DFT results

[PBEsol] CdHgZn6Te8 (P3m1, trigonal): computed lowest direct bandgap = 0.449 eV
[PET-OMAD-S (machine-learned potential)] Mg4Se3O (Pm-3m, cubic) (remark: doubtful: the cell and its end members may not have kept one structure): enthalpy of mixing ΔH_mix from the Fm-3m end members MgO and MgSe = 342.0 meV/atom